{"formula": "Pb5MgSe3Te3", "sg": "P3m1, No. 156", "xc": "DFT (PBEsol)", "hole conductivity effective mass (directional harmonic mean) [m0]": 0.130}